{"compound": "Ti₄C₃N", "space_group": "Pm3̄m", "method": "r²SCAN", "E_f [eV atom⁻¹]": -1.31}
{"compound": "MgBi2O6", "space_group": "P42/mnm", "system": "-0.5% biaxial strain in the (001) plane", "method": "AM05", "volume per atom [Å³/atom]": 12.9}
{"compound": "ZrRu4Zn2Ge", "space_group": "P4/mmm", "method": "PBEsol", "volume per atom [Å³/atom]": 14.1}
{"compound": "CuGeBi", "space_group": "F4̄3m", "method": "r²SCAN", "remark": "without LO-TO splitting", "maximum zone-center phonon frequency (no LO-TO splitting) [cm-1]": 122}